First-principles data

Q: What does r²SCAN give for a Ga atom (bonded to 4 O; 2.44 Å from the defect) at interstitial H (charge -1; as a hydroxyl; nearest metals Ga at 2.4 Å, In at 2.5 Å, In at 2.7 Å, In at 2.9 Å and In at 3.1 Å) in InGaZnO4 (amorphous) (remark: not checked against measurements; a learned potential made the glass; metals trap two of the electrons, and in HSE06 such forms are almost never as stable as charge +1; includes a lasting rearrangement of the glass; without the cell's charged background, about 0.2 eV higher per unit of positive charge; with the core hole its sign may differ)?
A: The ΔE_B(Ga 1s, initial state) with respect to the pristine-film Ga average is 0.31 eV and the defect-induced initial-state shift in the Ga 1s binding energy of the same atom is 0.27 eV.

Q: What does r²SCAN give for a Ga atom (bonded to 4 O; 3.22 Å from the defect) at interstitial H (charge -1; as H on metal; nearest metals Ga at 1.5 Å, Ga at 3.0 Å, Ga at 3.1 Å, Ga at 3.1 Å and Ga at 3.2 Å) in Ga2O3 (amorphous) (remark: not checked against measurements; a learned potential made the glass; usually not the lowest form at this charge; without the cell's charged background, about 0.2 eV higher per unit of positive charge; with the core hole its sign may differ)?
A: The ΔE_B(Ga 1s, initial state) with respect to the pristine-film Ga average is 0.26 eV and the defect-induced initial-state shift in the Ga 1s binding energy of the same atom is -0.03 eV.

Task: estimate the r²SCAN result for a Ga atom (with a share of the trapped electrons; neighbours O at 1.93, 1.99, 2.01 and 2.08 Å; nearest metal Zn at 2.39 Å; 2.26 Å from the defect) at an O vacancy holding one H (charge -1; as H on metal; the missing O was bonded to 1 Ga and 3 Zn; nearest metals Zn at 1.4 Å, Zn at 1.9 Å, Zn at 2.0 Å, Ga at 2.3 Å and Zn at 3.3 Å) in a-Ga-Zn-O (cation ratio Ga:Zn = 1:5) (remark: not checked against measurements; a learned potential made the glass; it may ionize in a larger cell; metals trap two of the electrons, and in HSE06 such forms are almost never as stable as charge +1; without the cell's charged background, about 0.2 eV higher per unit of positive charge; with the core hole its sign may differ).
Answer: ΔE_B(Ga 1s, initial state) with respect to the pristine-film Ga average -0.35 eV and defect-induced initial-state shift in the Ga 1s binding energy of the same atom -0.23 eV

Task: estimate the r²SCAN result for a Ga atom (bonded to 4 O; 3.87 Å from the defect) (the higher in shift of 2 such) at an O vacancy holding one H (charge -1; as H on metal; the missing O was bonded to 3 Ga; nearest metals Ga at 1.6 Å, Ga at 1.8 Å, Ga at 2.1 Å, Ga at 3.4 Å and Ga at 3.4 Å) in a-Ga-Zn-O (cation ratio Ga:Zn = 5:1) (remark: not checked against measurements; a learned potential made the glass; metals trap two of the electrons, and in HSE06 such forms are almost never as stable as charge +1; without the cell's charged background, about 0.2 eV higher per unit of positive charge; with the core hole its sign may differ).
Answer: ΔE_B(Ga 1s, initial state) with respect to the pristine-film Ga average 0.30 eV and defect-induced initial-state shift in the Ga 1s binding energy of the same atom -0.01 eV